Br-exchanged Si(100)-(2×1):H (one H per dimer atom) with 0.8 H per nm² converted to Br, 1.18 nm² supercell by r²SCAN+rVV10 (remark: from a provisional projection) -> mean ICOHP of the intact back bonds to Si before the modification (surface Si bonded to 1 Br of the added atoms) -5.35 eV, mean ICOHP of the intact back bonds to Si after the modification (surface Si bonded to 1 Br of the added atoms) -5.34 eV